Calculations on Cr1 La1 Ru1 Si2 [I-4m2] with r2SCAN yield a DOS near EF (about ±0.2 eV) of 0.437 states/eV per atom, a spin polarisation in the vicinity of the Fermi level of -1.51 %, a Hill-averaged shear modulus GH of 70.24 GPa, an isotropic Young's modulus in the Voigt–Reuss–Hill (VRH) scheme of 174.9 GPa, an elastic constant C11 of 206.7 GPa and an elastic constant C12 of 87.64 GPa.
Calculations on epsilon-dititanium nitride (uniaxially strained by -4.5% along [001]) with AM05 yield a DOS near EF (about ±0.2 eV) of 0.477 states/eV per atom, an E_strained − E_unstrained of 35.20 meV atom⁻¹ and a longitudinal stress in uniaxial tension (+) or compression (−) of -21.18 GPa.